Simulation summary

Within r2SCAN, Au7Cd3 (space group C2/m) is found to have a volumetric mass density of 15.63 g cm⁻³, an average nearest-neighbor distance of 2.914 Å and a mean bond length at the Cd site for 12-fold coordination of 2.957 Å.
Within PBEsol, Pd4CuAgSn8 (space group C2/m) is found to have a volumetric mass density of 8.719 g cm⁻³, an average nearest-neighbor distance of 2.689 Å, a unit-cell parameter a of 18.37 Å, a b lattice parameter of 4.316 Å, a c-axis lattice parameter of 7.496 Å and an angle β between the conventional lattice vectors a and c of 97.65 degrees.
ordered LiGaSTe<sub>0.5</sub>Se<sub>0.5</sub> (space group P1, triclinic) was studied in HSE06, where its volumetric mass density equals 3.810 g cm⁻³, its average nearest-neighbor distance equals 2.385 Å, its mean bond length at the Te site for 4-fold coordination equals 2.664 Å and its mean bond length at the Se site for 4-fold coordination equals 2.508 Å.
Cs2K2ZnBiSb (space group R3m) was studied in PBEsol, where its volumetric mass density equals 3.759 g cm⁻³, its average nearest-neighbor distance equals 3.157 Å, its unit-cell parameter a equals 6.286 Å, its c-axis lattice parameter equals 28.66 Å, its average nearest-neighbor distance for antimony atoms equals 2.482 Å and its average nearest-neighbor distance for bismuth atoms equals 2.553 Å.
Within r2SCAN, ordered Cd<sub>0.25</sub>Hg<sub>0.75</sub>As<sub>2</sub> (space group C222, orthorhombic) is found to have a volumetric mass density of 7.008 g cm⁻³, an average nearest-neighbor distance of 2.540 Å, a unit-cell parameter a of 11.41 Å, a b lattice parameter of 11.43 Å, a c-axis lattice parameter of 4.776 Å and a mean bond length at the Cd site for 4-fold coordination of 2.739 Å.
Within r2SCAN, ordered Ag<sub>2</sub>Zn<sub>0.5</sub>Cd<sub>0.5</sub>GeSe<sub>3</sub>Te (space group Pm, monoclinic) is found to have a volumetric mass density of 5.664 g cm⁻³, an average nearest-neighbor distance of 2.491 Å, a unit-cell parameter a of 7.548 Å, a b lattice parameter of 8.166 Å, a c-axis lattice parameter of 7.573 Å and an angle β between the conventional lattice vectors a and c of 111.3 degrees.
FeCuSb<sub>2</sub>O<sub>6</sub> (space group R3, rhombohedral) was studied in PBEsol, where its volumetric mass density equals 5.787 g cm⁻³, its average nearest-neighbor distance equals 1.990 Å, its unit-cell parameter a equals 5.258 Å, its c-axis lattice parameter equals 16.50 Å and its mean bond length at the Sb site for 3-fold coordination equals 2.035 Å.
YBi<sub>3</sub>C<sub>6</sub>N<sub>12</sub> (space group R3, rhombohedral) was studied in HSE06, where its volumetric mass density equals 4.123 g cm⁻³, its average nearest-neighbor distance equals 1.426 Å, its unit-cell parameter a equals 6.725 Å, its c-axis lattice parameter equals 29.49 Å, its mean bond length at the Y site for 6-fold coordination equals 2.362 Å and its mean bond length at the Bi site for 6-fold coordination equals 2.446 Å.
Within r2SCAN, Sc<sub>4</sub>Rh<sub>8</sub>Zn<sub>2</sub>InGe (space group C2/m, monoclinic) is found to have a volumetric mass density of 9.047 g cm⁻³, an average nearest-neighbor distance of 2.655 Å, a unit-cell parameter a of 14.62 Å, a b lattice parameter of 4.405 Å, a c-axis lattice parameter of 7.643 Å and an angle β between the conventional lattice vectors a and c of 99.88 degrees.
Within r2SCAN, RhAg<sub>2</sub>Au<sub>6</sub> (space group Immm, orthorhombic) is found to have a volumetric mass density of 16.27 g cm⁻³, an average nearest-neighbor distance of 2.849 Å, a unit-cell parameter a of 4.091 Å, a b lattice parameter of 8.631 Å, a c-axis lattice parameter of 8.677 Å and a mean bond length at the Au site for 12-fold coordination of 2.888 Å.
Within r2SCAN, Co<sub>2</sub>Pt<sub>3</sub>Cu<sub>7</sub> (space group Cmmm, orthorhombic) is found to have a volumetric mass density of 12.59 g cm⁻³, an average nearest-neighbor distance of 2.559 Å, a unit-cell parameter a of 5.343 Å, a b lattice parameter of 15.59 Å, a c-axis lattice parameter of 3.636 Å and a mean bond length at the Co site for 12-fold coordination of 2.631 Å.
Sr2MoWO6 (space group C2/m) was studied in PBEsol, where its volumetric mass density equals 7.362 g cm⁻³, its unit-cell parameter a equals 9.702 Å, its b lattice parameter equals 5.599 Å, its c-axis lattice parameter equals 5.607 Å, its angle β between the conventional lattice vectors a and c equals 125.3 degrees and its mean bond length at the Mo site for 6-fold coordination equals 1.998 Å.
Within r2SCAN, Zr4Ti4CuAg3 (space group Cm) is found to have a volumetric mass density of 6.974 g cm⁻³, an average nearest-neighbor distance of 2.816 Å, a unit-cell parameter a of 8.840 Å, a b lattice parameter of 8.833 Å, a c-axis lattice parameter of 6.163 Å and an angle β between the conventional lattice vectors a and c of 111.0 degrees.
Within r2SCAN, Ta<sub>4</sub>TiNb<sub>4</sub> (space group Fmmm, orthorhombic) is found to have a volumetric mass density of 11.77 g cm⁻³, an average nearest-neighbor distance of 2.837 Å, a unit-cell parameter a of 4.650 Å, a b lattice parameter of 9.886 Å, a c-axis lattice parameter of 14.03 Å and a mean bond length at the Ta site for 8-fold coordination of 2.860 Å.
Within r2SCAN, TaNbIrAl3 (space group P63mc) is found to have a volumetric mass density of 9.867 g cm⁻³, an average nearest-neighbor distance of 2.624 Å, a unit-cell parameter a of 5.150 Å, a c-axis lattice parameter of 8.017 Å, a mean bond length at the Ta site for 16-fold coordination of 3.004 Å and a mean bond length at the Nb site for 16-fold coordination of 3.005 Å.
Fe9Al2Ga (space group P-3m1) was studied in r2SCAN, where its volumetric mass density equals 7.171 g cm⁻³, its average nearest-neighbor distance equals 2.571 Å, its unit-cell parameter a equals 5.152 Å, its c-axis lattice parameter equals 6.309 Å, its mean bond length at the Ga site for 12-fold coordination equals 2.576 Å and its mean bond length at the Al site for 12-fold coordination equals 2.576 Å.
V<sub>2</sub>Al<sub>3</sub> (space group Cmcm, orthorhombic) was studied in r2SCAN, where its volumetric mass density equals 4.228 g cm⁻³, its average nearest-neighbor distance equals 2.546 Å, its unit-cell parameter a equals 2.652 Å, its b lattice parameter equals 25.29 Å, its c-axis lattice parameter equals 4.283 Å and its mean bond length at the Al site for 2-fold coordination equals 2.512 Å.
LiAgHgSnS3Te (space group P1) was studied in PBEsol, where its volumetric mass density equals 5.456 g cm⁻³, its average nearest-neighbor distance equals 2.483 Å, its unit-cell parameter a equals 5.795 Å, its b lattice parameter equals 5.860 Å, its c-axis lattice parameter equals 7.108 Å and its mean bond length at the Ag site for 4-fold coordination equals 2.561 Å.
Within r2SCAN, In<sub>2</sub>MnTi<sub>2</sub>S<sub>6</sub> (space group C2/m, monoclinic) is found to have a volumetric mass density of 4.003 g cm⁻³, an average nearest-neighbor distance of 2.555 Å, a unit-cell parameter a of 6.162 Å, a b lattice parameter of 10.70 Å, a c-axis lattice parameter of 7.467 Å and an angle β between the conventional lattice vectors a and c of 105.3 degrees.
Within r2SCAN, MgAsP (space group Pna2<sub>1</sub>, orthorhombic) is found to have a volumetric mass density of 2.882 g cm⁻³, an average nearest-neighbor distance of 2.375 Å, a unit-cell parameter a of 10.10 Å, a b lattice parameter of 5.482 Å, a c-axis lattice parameter of 5.418 Å and a mean bond length at the P site for 2-fold coordination of 2.313 Å.
Nb<sub>4</sub>Ni<sub>3</sub>PtSi<sub>8</sub> (space group I-42m, tetragonal) was studied in r2SCAN, where its volumetric mass density equals 7.121 g cm⁻³, its average nearest-neighbor distance equals 2.456 Å, its unit-cell parameter a equals 5.062 Å, its c-axis lattice parameter equals 17.61 Å, its mean bond length at the Ni site for 8-fold coordination equals 2.432 Å and its mean bond length at the Pt site for 8-fold coordination equals 2.467 Å.
Be2SiGePSbAs2 (space group P1) was studied in r2SCAN, where its volumetric mass density equals 4.357 g cm⁻³, its average nearest-neighbor distance equals 2.266 Å, its unit-cell parameter a equals 6.629 Å, its b lattice parameter equals 6.660 Å, its c-axis lattice parameter equals 7.693 Å and its mean bond length at the Ge site for 4-fold coordination equals 2.471 Å.
ordered MgS<sub>0.5</sub>Se<sub>0.5</sub> (space group Pmn2<sub>1</sub>, orthorhombic) was studied in PBEsol, where its volumetric mass density equals 2.732 g cm⁻³, its average nearest-neighbor distance equals 2.476 Å, its unit-cell parameter a equals 4.095 Å, its b lattice parameter equals 8.210 Å, its c-axis lattice parameter equals 5.773 Å and its mean bond length at the Mg site for 4-fold coordination equals 2.509 Å.
Within r2SCAN, ordered ScP<sub>0.25</sub>As<sub>0.25</sub>Sb<sub>0.5</sub> (space group Imma, orthorhombic) is found to have a volumetric mass density of 4.873 g cm⁻³, an average nearest-neighbor distance of 2.770 Å, a unit-cell parameter a of 7.944 Å, a b lattice parameter of 11.30 Å, a c-axis lattice parameter of 8.038 Å and a mean bond length at the Sb site for 6-fold coordination of 2.882 Å.